r2SCAN+rVV10 with PBEsol's Born charges and ε∞ run on rutile-phase TiO2 with 3 boron substituted for titanium and 1 interstitial boron for every 16 formula units, energetically most favorable arrangement found, no external stress, P1 space group, axes of the rutile parent cell with a ≤ b, single-domain fixed-cell response at 0 K (remark: this method missed its lab check; the rutile cell can't hold a distortion that may lower it; the cell is polar, so this may be a frozen ferroelectric's response; undoped rutile TiO2 comes out much too soft) finished: isotropic average of the static dielectric tensor = 63.7, zero-frequency relative permittivity along a = 66.8, static relative permittivity along the b axis = 69.5, static dielectric constant along c = 54.9
DFT (LDA) run on t-ZrO2:Sc (P42/nmc) with 12.5% Sc on the cation sublattice and 3.12% charge-compensating V_O on the O sublattice, epitaxially strained to the (001) plane of the polar phase at -2% biaxial strain, in its own lowest-energy orientation, single Zr28Sc4O62 SQS (remark: the same calculation in r2SCAN+rVV10 missed its lab check) finished: mean strain-clamped static permittivity, electronic plus ionic = 32.2, out-of-plane static permittivity at constant strain, with the four-fold axis perpendicular to the film = 22.6, smallest eigenvalue of the static ε_r tensor at zero strain change = 22.6, intermediate principal low-frequency dielectric constant at constant strain, ionic plus electronic = 35.0, highest principal static relative permittivity at constant strain = 38.9